DFT results

## Ag11NiSbSn3 [#6], -1% biaxial strain in the (100) plane
r²SCAN results
density of states within about 0.4 eV of the Fermi energy: 0.300 states/eV per atom
E_strain: 1.063 meV/atom
average in-plane normal stress (+ tensile, − compressive): -0.947 GPa